a-InGaZnO (In:Ga:Zn = 2:3:1), Ga atom (bonded to 5 O; 3.94 Å from the defect) at an O vacancy (charge +2; the missing O was bonded to 2 In, 1 Ga and 1 Zn; nearest metals In at 2.0 Å, Zn at 2.0 Å, In at 2.4 Å, Ga at 2.6 Å and Ga at 3.6 Å) | LAK on r²SCAN geometries (remark: such values missed their lab check; a learned potential made the glass) | quadrupole coupling C_Q of ⁷¹Ga -20.6 MHz
a-InGaZnO (In:Ga:Zn = 3:2:1), Ga atom (bonded to 6 O; 3.74 Å from the defect) at an O vacancy holding one H (charge -1; as H on metal; the missing O was bonded to 2 In, 1 Ga and 1 Zn; nearest metals Ga at 1.9 Å, Zn at 2.1 Å, In at 2.2 Å, In at 2.4 Å and In at 3.6 Å) | HSE06 on r²SCAN geometries (remark: such values missed their lab check; a learned potential made the glass; it may ionize in a larger cell; metals trap two of the electrons, and in HSE06 such forms are almost never as stable as charge +1) | quadrupole coupling C_Q of ⁷¹Ga 15.0 MHz
amorphous Ga-Zn oxide (Ga:Zn = 5:1), Ga atom (bonded to 4 O; to 5 O without the defect; 2.15 Å from the defect) at an O vacancy (charge +2; the missing O was bonded to 3 Ga; nearest metals Ga at 2.0 Å, Ga at 2.1 Å, Ga at 2.7 Å, Ga at 2.7 Å and Zn at 3.2 Å) | DFT-r2SCAN (remark: such values missed their lab check; a learned potential made the glass) | quadrupole coupling C_Q of ⁷¹Ga 14.2 MHz | field-gradient asymmetry η 0.49
amorphous In-Ga oxide (In:Ga = 1:5), Ga atom (bonded to 4 O; 3.00 Å from the defect) at interstitial H (charge -1; as H on metal; nearest metals Ga at 1.5 Å, Ga at 3.0 Å, Ga at 3.0 Å, Ga at 3.2 Å and Ga at 3.3 Å) | DFT-r2SCAN (remark: such values missed their lab check; a learned potential made the glass; usually not the lowest form at this charge; the sign means little, as η is near 1) | quadrupole coupling C_Q of ⁷¹Ga 14.6 MHz | field-gradient asymmetry η 0.91
amorphous-phase Ga2O3, Ga atom (bonded to 4 O; 3.44 Å from the defect) at an O vacancy holding one H (charge -1; as H on metal; the missing O was bonded to 3 Ga; nearest metals Ga at 1.5 Å, Ga at 1.8 Å, Ga at 2.2 Å, Ga at 3.3 Å and Ga at 3.4 Å) | DFT-r2SCAN (remark: such values missed their lab check; a learned potential made the glass; metals trap two of the electrons; the sign means little, as η is near 1) | quadrupole coupling C_Q of ⁷¹Ga -18.5 MHz | field-gradient asymmetry η 0.94
a-InGaZnO (In:Ga:Zn = 1:4:1), Ga atom (neighbours O at 1.84, 1.85 and 1.85 Å; H at 1.54 Å; nearest metal Zn at 2.90 Å; 1.54 Å from the defect) at an O vacancy with one H 2.0 Å away (charge -1; as H on metal; the missing O was bonded to 1 In and 2 Ga; the metals nearest to the vacant site are Ga at 1.5 Å, In at 1.6 Å, Ga at 2.3 Å, Ga at 3.3 Å and Zn at 3.6 Å) | DFT-r2SCAN (remark: such values missed their lab check; a learned potential made the glass; metals trap two of the electrons, and in HSE06 such forms are almost never as stable as charge +1) | quadrupole coupling C_Q of ⁷¹Ga 23.7 MHz | field-gradient asymmetry η 0.89
amorphous In-Ga-Zn oxide (In:Ga:Zn = 1:2:1), Ga atom (bonded to 5 O; 2.99 Å from the defect) at interstitial H (charge -1; as a hydroxyl; nearest metals In at 2.6 Å, In at 2.6 Å, Ga at 2.7 Å, Ga at 2.8 Å and Ga at 3.0 Å) | HSE06 on r²SCAN geometries (remark: such values missed their lab check; a learned potential made the glass; metals trap two of the electrons, and in HSE06 such forms are almost never as stable as charge +1; includes a lasting rearrangement of the glass) | quadrupole coupling C_Q of ⁷¹Ga 4.9 MHz
amorphous Ga-Zn oxide (Ga:Zn = 1:2), Ga atom (bonded to 4 O; to 5 O without the defect; 3.56 Å from the defect) at an O vacancy (charge +2; the missing O was bonded to 1 Ga and 2 Zn; nearest metals Zn at 1.8 Å, Ga at 1.9 Å, Zn at 2.2 Å, Ga at 3.1 Å and Zn at 3.4 Å) | DFT-r2SCAN (remark: such values missed their lab check; a learned potential made the glass; includes a lasting rearrangement of the glass) | quadrupole coupling C_Q of ⁷¹Ga -12.9 MHz | field-gradient asymmetry η 0.50
amorphous gallium-zinc oxide (1:1 Ga:Zn), Ga atom (bonded to 4 O; 3.90 Å from the defect) at an O vacancy (charge +2; the missing O was bonded to 2 Ga and 1 Zn; nearest metals Zn at 1.6 Å, Ga at 2.2 Å, Ga at 2.6 Å, Zn at 3.2 Å and Ga at 3.3 Å) | DFT-r2SCAN (remark: such values missed their lab check; a learned potential made the glass; includes a lasting rearrangement of the glass; the sign means little, as η is near 1) | quadrupole coupling C_Q of ⁷¹Ga -13.5 MHz | field-gradient asymmetry η 0.94
amorphous gallium-zinc oxide (2:1 Ga:Zn), Ga atom (with a share of the trapped electrons; neighbours O at 1.83, 1.86 and 1.91 Å; nearest metal Ga at 2.63 Å; 1.59 Å from the defect) at an O vacancy (charge 0; the missing O was bonded to 3 Ga; nearest metals Ga at 1.4 Å, Ga at 1.6 Å, Ga at 2.0 Å, Zn at 3.4 Å and Ga at 3.5 Å) | DFT-r2SCAN (remark: such values missed their lab check; a learned potential made the glass) | quadrupole coupling C_Q of ⁷¹Ga 14.4 MHz | field-gradient asymmetry η 0.33
amorphous indium-gallium oxide (1:2 In:Ga), Ga atom (bonded to 4 O at 1.82 to 1.88 Å), defect-free, quenched sample 4 | r²SCAN with semicore states (remark: such values missed their lab check; a learned potential made the glass) | quadrupole coupling C_Q of ⁷¹Ga 8.5 MHz
amorphous In-Ga-Zn oxide (In:Ga:Zn = 1:3:2), Ga atom (bonded to 4 O at 1.81 to 1.87 Å) (the lower in coupling of 2 such), defect-free, quenched sample 8 | r²SCAN with semicore states (remark: such values missed their lab check; a learned potential made the glass) | quadrupole coupling C_Q of ⁷¹Ga -15.5 MHz
a-InGaZnO (In:Ga:Zn = 1:1:4), Ga atom (bonded to 4 O; 3.96 Å from the defect) at an O vacancy with one H 3.0 Å away (charge -1; as H on metal; the missing O was bonded to 1 In and 2 Zn; the metals nearest to the vacant site are In at 1.5 Å, Zn at 1.7 Å, Zn at 2.6 Å, Ga at 3.1 Å and Zn at 3.1 Å) | LAK on r²SCAN geometries (remark: such values missed their lab check; a learned potential made the glass; metals trap two of the electrons, and in HSE06 such forms are almost never as stable as charge +1) | quadrupole coupling C_Q of ⁷¹Ga 21.0 MHz
amorphous indium-gallium oxide (2:1 In:Ga), Ga atom (bonded to 5 O; 3.47 Å from the defect) at an O vacancy (charge 0; the missing O was bonded to 2 In and 1 Ga; nearest metals Ga at 1.6 Å, In at 2.0 Å, In at 2.6 Å, In at 3.1 Å and In at 3.4 Å) | DFT-r2SCAN (remark: such values missed their lab check; a learned potential made the glass) | quadrupole coupling C_Q of ⁷¹Ga -10.0 MHz | field-gradient asymmetry η 0.72
amorphous In-Ga-Zn oxide (In:Ga:Zn = 1:3:6), Ga atom (bonded to 4 O at 1.81 to 1.92 Å), defect-free, quenched sample 5 | LAK on r²SCAN geometries (remark: such values missed their lab check; a learned potential made the glass) | quadrupole coupling C_Q of ⁷¹Ga -19.5 MHz